First-principles data

| Compound | System | Method | Remark | abs(E_vac(top face) − E_vac(bottom face)) [eV] |
|---|---|---|---|---|
| isolated slab with 6 metal-atom layers built from bulk P42/nmc Hf0.5Zr0.5O2 in the (001) orientation | top and bottom each with 1 NH instead of O per 26 Å² cell, alternating atomic layers of Hf and Zr, (hkl) in the 3.6 × 3.6 × 5.2 Å setting | PBEsol on r2SCAN+rVV10 geometries | not checked against measurements; sensitive to the arrangement of H | 0.00 |
| unsupported 2-cation-layer HfO2 (001) slab cleaved from the monoclinic P21/c phase | 26 Å² surface cell, 2 H2O added to each of the top and bottom faces | LDA on r2SCAN+rVV10 geometries | not checked against measurements; sensitive to the arrangement of H | 0.00 |
| a free-standing (112) film of 8 cation layers cut from tetragonal (P42/nmc) ZrO2 | indexed on a 3.6 × 3.6 × 5.2 Å cell, with 3 × (O replaced by NH) on each face per 37 Å² cell | PBEsol on r2SCAN+rVV10 geometries | not checked against measurements; sensitive to the arrangement of H | 0.00 |